r2SCAN on r2SCAN+rVV10 geometries predicts that hydrogen substituted on the oxygen site at the 180° domain wall on (010) in ferroelectric Pca2_1 Hf<sub>0.5</sub>Zr<sub>0.5</sub>O<sub>2</sub> (X<sub>2</sub>^- mode keeps its sign across the DW, polar layers unshifted, [001] layered cation ordering, q = +1, O_3c site at (0.25, 0.75, 0.25) in the nonpolar reference cell, 1 defect/53 Å² of DW, DW motion by O shifts inside the cation tetrahedra) (remark: not checked against measurements) has a pristine-wall migration barrier for the same area of wall of 0.158 eV.

r2SCAN+rVV10 predicts that the reaction P=O + NH3 → P(NH2)-OH of one molecule with one P=O bond in phosphorus-doped oxide (PSG) with 1 P per 8 Si (Si<sub>32</sub>P<sub>4</sub>O<sub>74</sub> cell) (for the bond with the lowest-energy transition state found) (remark: barely checked against measurements; the glass is a bond-switching model; probably about 0.2 eV too low, to judge by coupled cluster on molecules; includes the molecule's move from another atom, where it may react more easily) has a ΔE‡ relative to the molecule's lowest minimum beside the bond of 1.62 eV.

rev-vdW-DF2 gives cyclo[CH<sub>2</sub>CH<sub>2</sub>CH<sub>2</sub>CH<sub>2</sub>CH<sub>2</sub>CH<sub>2</sub>CH<sub>2</sub>CH]* + * → cyclo[CH<sub>2</sub>CH<sub>2</sub>CH<sub>2</sub>CH<sub>2</sub>CH<sub>2</sub>CH<sub>2</sub>CHCH]* + H* over Ru(0001) (remark: not checked against measurements) a ΔE of reaction with adsorbates at infinite separation of -0.73 eV.

r2SCAN ΔSCF on r2SCAN+rVV10 geometries gives a C atom (bonded to 3 H and N; one of 4 alike) of gaseous tetrakis(ethylmethylamido)zirconium (Zr(NEtMe)4) (isolated molecule) (remark: its lab check passed, but lacked some of these elements) a C 1s XPS binding energy on the vacuum scale with single-line experimental calibration of 290.72 eV, a C 1s CLS relative to C coordinated to 4 H in an isolated CH<sub>4</sub> molecule of -0.12 eV, a C 1s CLS in the initial-state approximation, relative to C bonded to 4 H in an isolated CH<sub>4</sub> molecule of 0.96 eV and a final-state contribution to the C 1s core-level shift relative to C bonded to 4 H in gas-phase CH<sub>4</sub> of -1.08 eV.

ωB97M-V//ωB97X-D3(BJ) gives the gas-phase dissociative electron attachment e⁻ + Si(SiMe3)F2 → Si(SiMe3)F + F⁻ (remark: not checked against measurements) a thermochemical threshold E<sub>th</sub>(0 K) of 2.13 eV.

LAK predicts that L12 LaTl<sub>3</sub> (r2SCAN-relaxed structure) has a Sharvin conductance per unit area through the (001) plane of 0.553 ×10¹⁵ S/m², a Sharvin conductance per unit area through the (110) plane of 0.561 ×10¹⁵ S/m² and a Sharvin conductance per unit area through the (111) plane of 0.552 ×10¹⁵ S/m².

optB88-vdW//rev-vdW-DF2 gives the reaction SiH3I* → SiH3* + I* on Si-terminated C54-TiSi2(111) (remark: the same calculation in rev-vdW-DF2 missed its lab check; it probably has a faster way to split) an apparent activation barrier, referenced to the gas-phase reactant of -0.11 eV.

r2SCAN+rVV10 predicts that an isolated Co adatom on Cu(100) covered with 0.25 ML of I (remark: this method missed its lab check on metal adatoms; the added element's arrangement is assumed) has an energy of adsorption from the free atom (negative for stable adsorption) of -3.612 eV.

scalar-relativistic r2SCAN gives an isolated neutral Ru–Ba atom pair (lowest-energy electronic state found) a splitting between the two lowest-energy electron configurations found (R = 0.7 Å) of 0.55 eV, a splitting between the two lowest-energy electron configurations found (R = 0.8 Å) of 0.08 eV, a splitting between the two lowest-energy electron configurations found (R = 0.9 Å) of 0.09 eV, a splitting between the two lowest-energy electron configurations found (R = 2 Å) of 0.15 eV and a splitting between the two lowest-energy electron configurations found (R = 2.2 Å) of 0.56 eV.

GGA-PBEsol predicts that Ga replacing Si in CoSi (cobalt monosilicide) (P2<sub>1</sub>3) (remark: not checked against measurements) has a formation energy above that of the most favorable Ga site, at the Co-rich extreme where the formation energy of a native defect falls to zero of 0.00 eV, a formation energy above that of the most favorable Ga site, at the Si-rich extreme where the formation energy of a native defect falls to zero of 0.00 eV and a formation energy relative to the most stable Ga site, at the midpoint of the chemical potential range of 0.00 eV.

LAK on r2SCAN geometries predicts that a Ga atom (neighbours O at 1.83, 1.85, 1.90 and 1.90 Å; nearest metal Zn at 3.01 Å; 4.36 Å from the defect) at an O vacancy (charge +1; the missing O was bonded to 2 In, 1 Ga and 1 Zn; nearest metals In at 2.0 Å, Zn at 2.2 Å, Ga at 2.3 Å, In at 2.8 Å and Zn at 3.2 Å) in InGaZnO<sub>4</sub> in the amorphous phase (remark: a learned potential made the glass; it may ionize in a larger cell; this form is never the stable one in HSE06) has a s-orbital spin population in the atom's PAW sphere of 0.007 electrons, a p-electron spin moment of the atom within its PAW sphere of 0.006 electrons and a d-orbital spin population in the atom's PAW sphere of 0.001 electrons.

r2SCAN on HSE06 geometries gives a complex of H at an interstitial site and an O vacancy in hafnon (hafnium silicate) (charge -2, spin 1/2, about C1 symmetry, nucleus: O with 1 Si at 1.62 Å and 2 Hf at 2.17 to 2.19 Å, 3.7 Å from the atom with the most spin) an eQV_zz/h at the ¹⁷O nucleus of -2.71 MHz and a Voronoi spin population of the atom of 0.043 electrons.

r2SCAN meta-GGA predicts that an O atom (bonded to 4 Zn; to 1 In and 3 Zn without the defect; 1.86 Å from the defect) at an O vacancy holding one H (charge +1; as H on metal; the missing O was bonded to 1 In and 4 Zn; nearest metals Zn at 1.8 Å, Zn at 2.2 Å, In at 2.2 Å, Zn at 2.6 Å and Zn at 2.7 Å) in a-In-Zn-O (cation ratio In:Zn = 1:5) (remark: such values missed their lab check; a learned potential made the glass) has a nuclear quadrupole coupling constant C_Q of ¹⁷O of -2.79 MHz and a quadrupole asymmetry parameter η of 0.12.

r2SCAN-D4//ωB97X-D3(BJ) gives the gas-phase dissociative ionization e⁻ + LaMe2(OH) → LaMe2⁺ + OH + 2 e⁻ (remark: not checked against measurements) a thermochemical threshold E<sub>th</sub>(0 K) of 10.32 eV.

transition-state theory on r2SCAN+rVV10 (no better than guessing on published processes) gives the initial uptake of MoO2Cl2 after the inhibitor (dimethylamino)trimethylsilane (100 Pa; a full layer wherever it stays) on TiN(111) with a full O layer on the sites of the next N layer and one third of the O terminated by H, versus amorphous HfO<sub>2</sub> (6.7 OH/nm²) (P<sub>prec</sub> = 10 Pa) (remark: this method missed its lab check on sticking probabilities; first steps on ideal surfaces, not a film's selectivity; one patch of a glass that a learned potential made; the limits are for a further step that takes 1 s or no time; this approach missed its lab check on selectivity; uptake on oxidised TiN is rough) a lower limit of log10(uptake rate on oxidized TiN / uptake rate on HfO<sub>2</sub>) at 250 °C of 0.5 and a log10(r<sub>ox</sub>-TiN/r_HfO<sub>2</sub>) upper bound (250 °C) of 2.0.

RPBE//rev-vdW-DF2 gives the reaction CH2CHCH* → CHCHCH* + H* on Co/Si-terminated CoSi2(110) an activation energy (E<sub>a</sub>) relative to the adsorbed reactant state of 0.92 eV.